First-principles data

Compound  Symmetry  Case  Theory  Remark  Formation energy [eV]
LuCsTe2  R-3m, rhombohedral  neutral cesium vacancy (V_Cs), 28-site supercell, all Δμ = 0 relative to the elemental phases  PET-OMat-S (machine-learned potential)  -  1.8
Cd2Zn2S3Te  Pm  neutral Zn-on-Cd antisite (next to 3 S and 1 Te), 32-atom cell, from the pure elements  LDA  doubtful: it includes the strain energy of another functional's geometry  -0.1
AlB2P2As  Cmc21, orthorhombic  neutral boron-on-arsenic antisite (B_As), 72-site supercell, all Δμ = 0 relative to the elemental phases  PBEsol  doubtful: it relaxed to a cell whose proportions differ from the given one's by over 8%  1.5
SnAu4Sr  F-43m, cubic  neutral tin-on-gold antisite (Sn_Au), 24-site supercell, all Δμ = 0 relative to the elemental phases  r2SCAN+D3(BJ)-ATM  doubtful  0.3
Al3CuMg3Ge2  P31m, trigonal  neutral magnesium self-interstitial (Mg_i), 27-site supercell, all Δμ = 0 relative to the elemental phases  LDA  doubtful: it includes the strain energy of another functional's geometry  2.2
Al2CuNiRu2  P4mm, tetragonal  neutral aluminum vacancy (V_Al) (14-fold site), 24-site supercell, all Δμ = 0 relative to the elemental phases  PBEsol  -  3.9
AgPt2Se4  P2/m, monoclinic  neutral platinum-on-silver antisite (Pt_Ag), 28-site supercell, all Δμ = 0 relative to the elemental phases  PBEsol  -  0.6
Ir3Ru  P4/mmm, tetragonal  neutral ruthenium vacancy (V_Ru), supercell of 32 atoms, under iridium-rich conditions  HSE06  doubtful: it includes the strain energy of another functional's geometry  2.8
Sn2CdPbS4  Pm, monoclinic  neutral sulfur vacancy (V_S) (next to 4 Pb and 2 Sn), 32-site supercell, all Δμ = 0 relative to the elemental phases  LDA  doubtful: it includes the strain energy of another functional's geometry  2.3
Ga4ZnMg3  P-1, triclinic  neutral gallium-on-zinc antisite (Ga_Zn), 32-site supercell, all Δμ = 0 relative to the elemental phases  PET-MAD-S 1.6 (machine-learned potential)  -  -0.2
Co6BSi2  P-62m  neutral Co-on-Si antisite, 27-atom cell, from the pure elements  r2SCAN  -  1.1
InCuTe2  R3m, rhombohedral  neutral indium vacancy (V_In), 28-site supercell, all Δμ = 0 relative to the elemental phases  PBEsol  -  1.0
In2SnGeTe4  P2/m  neutral Sn-on-Ge antisite, 32-atom cell, from the pure elements  r2SCAN  -  -0.5
CaIrO3-type ZnNaF3  -  neutral fluorine vacancy (V_F) (site 2 of 2), 30-site supercell, all Δμ = 0 relative to the elemental phases  r2SCAN  -  5.9
Y6PAs5  C2/m, monoclinic  neutral arsenic vacancy (V_As) (site 3 of 3), 36-site supercell, all Δμ = 0 relative to the elemental phases  r2SCAN+D3(BJ)-ATM  -  3.8
Al4InY5  P4/mmm, tetragonal  neutral yttrium vacancy (V_Y) (site 1 of 3), 40-site supercell, all Δμ = 0 relative to the elemental phases  PBEsol  -  1.9
MgTi2Pd4Zn  R-3m  neutral Pd vacancy (14-fold site), 32-atom cell, from the pure elements  SCAN+rVV10  doubtful: it includes the strain energy of another functional's geometry  1.8
Au6ZrMg  C2/m, monoclinic  neutral gold-on-zirconium antisite (Au_Zr), 32-site supercell, all Δμ = 0 relative to the elemental phases  HSE06  doubtful: it includes the strain energy of another functional's geometry  2.2
InAlScYN4  P2/m, monoclinic  neutral yttrium-on-scandium antisite (Y_Sc), 32-site supercell, all Δμ = 0 relative to the elemental phases  WC  doubtful: it includes the strain energy of another functional's geometry  0.8
BaCaPd10  Pmmm  neutral Pd vacancy (site 4 of 5), 24-atom cell, from the pure elements  r2SCAN  -  0.8
La4B2N5  C2/m, monoclinic  neutral boron vacancy (V_B), 33-site supercell, all Δμ = 0 relative to the elemental phases  SevenNet-l3i5 (machine-learned potential)  -  2.6
Ga2Sc6O  Fm-3m, cubic  neutral interstitial nitrogen atom (N_i), 36-site supercell, all Δμ = 0 relative to the elemental phases  r2SCAN+SOC  -  -5.4
Sc5Se4S  I4/m, tetragonal  neutral scandium vacancy (V_Sc) (next to 2 S and 4 Se), 30-site supercell, all Δμ = 0 relative to the elemental phases  r2SCAN+rVV10  -  0.9
GeSi7  P1  neutral Ge-on-Si antisite (site 5 of 14), 32-atom cell, Si-rich  PBEsol  doubtful  0.0